{"compound": "Ag₅Ti₂F₁₃", "space_group": "#12", "system": "+0.5% biaxial strain in the (001) plane", "method": "PET-MAD-S 1.6 (machine-learned potential)", "strain-induced change in total energy [meV per atom]": 0.165, "direction-averaged in-plane stress σ_ip (positive for tension) [GPa]": 0.392}
{"compound": "rutile TiO2", "space_group": "P42/mnm", "system": "+2% uniaxial strain along [001]", "method": "GFN1-xTB (tight binding)", "strain-induced change in total energy [meV per atom]": 2.744, "uniaxial stress (tension positive) [GPa]": 4.618}